Calculated properties

A Hf atom (in Cl3Hf; bonded to 3 Cl, and to 2 O of the surface) of the adsorbed product of the step HfCl4 → HfCl3* + Cl* on clean (-111) face of HfO₂ in the monoclinic phase (surface coverage 0.76 nm⁻²) was studied in HSE06 ΔSCF on r2SCAN+rVV10 geometries (remark: its lab check passed, but had no case like this; the product may have lower forms; less sure for a transition metal in a compound), where its binding energy offset of the hafnium 4f7/2 photoemission peak from the substrate's own peak equals 0.71 eV.